Computed values

1. alpha-quartz silica (space group P3221), uniaxial [0001] strain of +2.25%: DFT (PBEsol) strain averaged over the two transverse directions -0.068 %
2. rhenium ditelluride (space group P-3m1): DFT (r2SCAN) mean density of states in a window of roughly ±0.2 eV centred on EF 0.577 states/eV per atom, average vF 4.761 10⁵ m/s, spin polarization around the Fermi energy 15.90 %, largest local spin magnetic moment μ_spin 1.547 μ_B
3. TaNbCN (space group P-6), +2% uniaxial strain along [0001]: DFT (PBE) computed VBM–CBM gap 0.00 eV
4. SnZn2O3 (space group P3m1): DFT (r2SCAN) crystallographic density Dx 5.990 g/cm³, average distance from each atom to its closest neighbor 2.020 angstrom, length of lattice vector a 3.269 angstrom, cell length c 8.912 angstrom, mean distance between the tin site and the 4 closest atoms 2.327 angstrom
5. Bi2Te2S (space group R3m): PBE+D3(BJ) length of lattice vector a 4.265 angstrom, cell length c 29.08 angstrom, crystallographic density Dx 7.669 g/cm³, average distance from each atom to its closest neighbor 2.971 angstrom [measured: Bi2Te2S (tetradymite, R-3m): density 7.3 g/cm³]
6. MnPtNi2 intermetallic (space group Pmmm), +1% uniaxial deformation along [001], cell otherwise fixed: DFT (PBE) net spin moment 1.26 μB per atom
7. InAu2Sb3 (indium gold antimonide) (space group P3m1): PET-OMAD-S (machine-learned potential) compression modulus 57 GPa
8. KSrZrNbO6 (space group F-43m): optB88-vdW effective mass of electrons 0.48 m_e
9. ScAl5N6 (scandium aluminum nitride) (space group P3m1): PET-MAD-S 1.6 (machine-learned potential) softest optical mode frequency at q = 0 (negative if unstable) 84.07 cm^-1
10. HgCdSeTe (space group R3m): DFT (PBE) formation energy from the elements -0.36 eV/atom
11. Ta3NbO10 (tantalum niobium oxide) (space group Pm), +2.4% isotropic strain within the (001) plane: DFT-LDA length of lattice vector a 5.757 angstrom, cell parameter along the b axis 3.606 angstrom, cell length c 11.72 angstrom, crystallographic density Dx 5.430 g/cm³, average distance from each atom to its closest neighbor 1.848 angstrom, minimum first-shell distance around Ta 1.801 angstrom
12. InCuO (space group Aem2), -1.5% uniaxial strain along [100], other dimensions held: DFT (r2SCAN) mean density of states in a window of roughly ±0.4 eV centred on EF 0.160 states/eV per atom
13. SiCO4 (space group C2): DFT (r2SCAN) (remark: doubtful) mh* (harmonic average over directions) 4.051 m_e
14. Pd2As (space group Cmc21), +0.75% biaxial strain in the (001) plane: DFT (PBE) mean density of states in a window of roughly ±0.4 eV centred on EF 0.384 states/eV per atom, strain energy per atom 0.736 meV per atom, ⟨σ∥⟩ (tension positive) 0.962 GPa
15. IrMnS4 (iridium manganese sulfide) (space group P21/c): MACE-MPA-0 (machine-learned potential) formation energy from the elements -0.45 eV/atom
16. Nb3C2 (space group Pnma): DFT (PBE) crystallographic density Dx 8.049 g/cm³, average distance from each atom to its closest neighbor 2.244 angstrom, length of lattice vector a 6.130 angstrom, cell parameter along the b axis 3.205 angstrom, cell length c 12.71 angstrom, mean distance between the Nb site and its first-shell neighbors 2.327 angstrom